We ran r2SCAN with HSE06 band edges on a lithium atom occupying a zinc lattice site in P₄SiSnZn₂ (No. 82) (2c site at fractional coordinates (0, 0.5, 0.25), growth optimized for forming this defect) and found that its energy of defect formation with the Fermi level at the gap centre is 0.30 eV.